DFT results

According to DD-PBE0 on HSE06 geometries, the Ga(As)–Ga(As) pair in gallium arsenide (charge -1, spin 1/2, about C1 symmetry, nucleus: As with 4 Ga at 2.44 to 2.47 Å, 3.93 Å from the atom with the most spin) (remark: sensitive to the k-mesh) has a quadrupole coupling eQVzz/h of ⁷⁵As of -40.0 MHz and a net spin on the atom (in its Voronoi cell) of 0.067 electrons.